Q: What does SevenNet-0 (machine-learned potential) give for In₂SrI₄ (space group C2/m)?
A: The lowest optical phonon at the zone centre (negative if imaginary) is 20.33 cm⁻¹.

Q: What does vdW-DF-cx give for AlGaIn6N6As2 (space group Cm)?
A: The density of states within about 0.4 eV of the Fermi level is 0.089 states/eV per atom.

Task: estimate the DFT (PBEsol) result for the neutral Va(Au) defect (site 3 of 4) in InAu₄Si (space group P1̄) (36-atom cell, chemical potentials of the pure elements) (remark: doubtful: a reported test of magnetic order or of stability may not show what is said of it).
Answer: formation energy 0.47 eV

Q: What does HSEsol give for the Se(O) defect (site 1 of 2) in SiO₂ (space group Ibam) (1 in every 36 substituted) (remark: doubtful: the cell isn't fully relaxed)?
A: The theoretical widest gap near the Fermi level is 5.638 eV and the theoretical gap between filled and empty levels is 5.638 eV.
In experiments on undoped SiO2 (quartz, P3121), the band gap is 9.0 eV (approximate).